First-principles data

Within r2SCAN+rVV10, an unsupported (112) nanosheet comprising 7 cationic layers of t-Hf<sub>0.5</sub>Zr<sub>0.5</sub>O<sub>2</sub> (P42/nmc) (indexed with a = 3.6 Å, b = 3.6 Å, c = 5.2 Å, alternating Hf/Zr layers, no adsorbates) (remark: not checked against measurements; it may have no barrier to the lower form; only metastable) is found to have a magnitude of the in-plane cation–anion polar displacement at the film center of 0.091 Å and an out-of-plane polar displacement of cations relative to anions at the film centre (magnitude) of 0.003 Å.